* clean (100) face of silicon with p(2×2)-ordered buckled dimers, band of the antisymmetric C-H stretch of CH2 bonded to C and N (the higher in wavenumber of 2 such; one mode per cell) at the reacting site after the step Hf(NEtMe)4 → Hf(NEtMe)3* + NEtMe*, 1.2 nm² surface cell: rev-vdW-DF2 (remark: not checked against measurements; the product may have lower forms) infrared intensity I⊥ (per cell, field perpendicular to the surface plane) 0.0 km/mol
* amorphous SiO2 bearing 2.1 O-bound trimethylsilyl (TMS) groups and 2.1 OH per square nanometer, band of the antisymmetric Si-O stretch of OH bonded to Si (mixed with the motion of the slab's own bonds; one mode per cell), 1.5 nm² surface cell: PBEsol (remark: not checked against measurements; one small patch, and a learned potential made the glass) infrared intensity I⊥ (per cell, field perpendicular to the surface plane) 8.6 km/mol
* β-Si3N4(0001) with 6.0 NH2 and 6.0 NH per nm², band of the rock of NH2 bonded to Si (one mode per cell) at the reacting site before the step N-HfCl3* + NH3 → N-HfCl2(NH2)* + HCl (earlier: HfCl4 binds at N-H and loses Cl as HCl), 1.5 nm² cell: PBEsol (remark: not checked against measurements; less sure, as it couples to atoms that were held; rough, from few k-points) integrated IR absorption intensity per cell, summed over both in-plane polarisations 210 km/mol
* hydroxylated m-HfO2(-111) (2.3 terminal OH and 2.3 μ-OH per nm²), band of the skeletal bend at C bonded to C and two O (mixed with the skeletal bend at Hf bonded to seven O; symmetric C-F stretch of CF bonded to C and two F; the higher in wavenumber of 2 such; one mode per cell) at the reacting site after the step OH* + CF3COOH → O2CCF3* + H2O, 1.3 nm² surface cell: r²SCAN+rVV10 (remark: not checked against measurements; the product may have lower forms) infrared intensity I⊥ (per cell, field perpendicular to the surface plane) 16 km/mol